Computed values

Crystal & Symmetry & Case & Theory & Remark & E$_{form}$ [eV] \\
\hline
GaS & C2/m & neutral Ga vacancy (site 1 of 3), 36-atom supercell, S-rich conditions & r2SCAN+D3(BJ) & - & 1.87 \\
As$_{5}$In$_{7}$Sb$_{2}$ & Immm & neutral As vacancy (site 1 of 3), 28-atom simulation cell, with respect to the elemental phases & HSE06 & doubtful: it includes the strain energy of another functional's geometry & -0.23 \\
CdIn$_{2}$O$_{6}$Sn & R3 & neutral O vacancy (site 1 of 2), 30-atom simulation cell, with respect to the elemental phases & PBEsol & - & 3.62 \\
InIr$_{2}$Mg & P4/mmm & neutral Mg antisite on the Ir site, 32-atom simulation cell, with respect to the elemental phases & r2SCAN+SOC & doubtful: it includes the strain energy of another functional's geometry & -0.01 \\
CuPt$_{3}$ & C2/m & neutral Pt vacancy (next to 12 Pt), 36-atom supercell, Pt-rich conditions & PET-MAD-S 1.6 (machine-learned potential) & - & 0.92 \\
Au$_{3}$Ca$_{4}$Sb & I4/mmm & neutral Sb vacancy, 32-atom simulation cell, with respect to the elemental phases & HSE06 & doubtful: it includes the strain energy of another functional's geometry & 2.10 \\
Cd$_{4}$Mg$_{2}$Se$_{7}$Zn & R3m & neutral Cd vacancy (site 2 of 4), 42-atom simulation cell, with respect to the elemental phases & PBEsol & - & 3.43 \\
Ga$_{3}$Mg$_{3}$Zr$_{2}$ & Pmmm & neutral Mg vacancy (site 2 of 3), 32-atom simulation cell, with respect to the elemental phases & r²SCAN & - & 1.20 \\
Ca$_{6}$GeO$_{8}$ & Fm$\bar{3}$m & neutral Ca vacancy, 30-atom simulation cell, with respect to the elemental phases & WC & doubtful: it includes the strain energy of another functional's geometry & 8.96 \\
Y3RhPd2In2Sn & Cm & neutral Y vacancy (site 2 of 2), 27-atom cell, from the pure elements & PBEsol & - & 3.44 \\
Sc4In3N7 & Immm & neutral Sc vacancy (site 1 of 2), 28-atom cell, from the pure elements & r2SCAN+rVV10 & - & 10.21 \\
Pt$_{5}$S$_{2}$Se$_{3}$Te$_{5}$ & P3m1 & neutral Te vacancy (site 1 of 5), 60-atom simulation cell, with respect to the elemental phases & HSE06+D3(BJ) & doubtful: it includes the strain energy of another functional's geometry & 2.78 \\
CoIr$_{2}$Ti$_{4}$ & R$\bar{3}$m & neutral Ti vacancy (7-fold site), 28-atom simulation cell, with respect to the elemental phases & BEEF-vdW & doubtful: it includes the strain energy of another functional's geometry & 2.26 \\
NiCuTe & F-43m & neutral Te vacancy, 24-atom cell, from the pure elements & BEEF-vdW & doubtful: it includes the strain energy of another functional's geometry & 2.60 \\
FeNi$_{2}$Rh & P4/mmm & neutral Rh antisite on the Fe site, 32-atom simulation cell, with respect to the elemental phases & PET-OMat-S (machine-learned potential) & - & 0.66 \\
CrMg$_{6}$MnO$_{8}$ & P4/mmm & neutral O interstitial, 32-atom simulation cell, with respect to the elemental phases & r2SCAN+rVV10 & doubtful: it includes the strain energy of another functional's geometry & 0.66 \\
Ti3Pd2Al2 & R-3m & neutral Pd-on-Ti antisite (next to 6 Al, 4 Pd and 4 Ti), 28-atom cell, from the pure elements & PET-OMat-S (machine-learned potential) & - & -1.30 \\
HfS$_{3}$Se$_{3}$Sn$_{2}$ & - & neutral S vacancy (next to 1 Hf and 2 Sn) in a sheet, 27-atom simulation cell, with respect to the elemental phases & PBEsol & - & 1.68 \\
Al$_{4}$BaO$_{8}$Sr & Imm2 & neutral H interstitial, 28-atom simulation cell, with respect to the elemental phases & HSE06 & doubtful: it includes the strain energy of another functional's geometry & 2.94 \\
AsBa$_{2}$ & Pnma & neutral Ba vacancy (9-fold site), 24-atom supercell, As-rich conditions & r2SCAN+SOC & doubtful: it includes the strain energy of another functional's geometry & -1.05 \\
Sc3Ge4 & Cmcm & neutral Ge vacancy (next to 3 Ge and 6 Sc), 42-atom cell, Sc-rich & PET-OMAD-S (machine-learned potential) & - & 0.11 \\
Al$_{3}$Pd$_{2}$Y & P6/mmm & neutral Y vacancy, 54-atom simulation cell, with respect to the elemental phases & HSE06 & doubtful: it includes the strain energy of another functional's geometry & 5.05 \\
AsLaPt & P6$_{3}$/mmc & neutral As vacancy, 36-atom simulation cell, with respect to the elemental phases & HSE06 & doubtful: it includes the strain energy of another functional's geometry & 3.82 \\
CaScCu2Ge2 & P-3m1 & neutral Cu-on-Sc antisite, 24-atom cell, from the pure elements & r²SCAN & - & 2.93 \\
Mg7YZn5 & Cm & neutral Zn vacancy (12-fold site), 26-atom cell, from the pure elements & HSE06 & doubtful: it includes the strain energy of another functional's geometry & 1.34 \\
CrI$_{3}$Rb & P$\bar{1}$ & neutral Cr vacancy (site 2 of 2), 30-atom simulation cell, with respect to the elemental phases & PET-OMat-S (machine-learned potential) & - & -0.74 \\
AuCu$_{2}$Ni$_{6}$Sn$_{3}$ & I4/mmm & neutral Ni vacancy (8-fold site), 24-atom simulation cell, with respect to the elemental phases & SevenNet-0 (machine-learned potential) & doubtful: it relaxed to a cell whose proportions differ from the given one's by over 8% & 0.26 \\
MgHg2STe2 & Cm & neutral Hg-on-Mg antisite, 36-atom cell, from the pure elements & MACE-MPA-0 (machine-learned potential) & - & 1.71 \\
ZrRh5P & P4/mmm & neutral H interstitial, 28-atom cell, from the pure elements & PBEsol & - & -0.43 \\
Br$_{6}$NaRb$_{2}$Sc & I4/m & neutral Br interstitial, 30-atom simulation cell, with respect to the elemental phases & HSE06 & doubtful: it includes the strain energy of another functional's geometry & 1.39 \\
CuNb$_{5}$Pt$_{4}$ & P4/mmm & neutral Cu vacancy, 40-atom simulation cell, with respect to the elemental phases & PBEsol & doubtful & 2.31 \\
MgAu5As & P4/mmm & neutral As vacancy, 28-atom cell, from the pure elements & r²SCAN & doubtful & 0.04 \\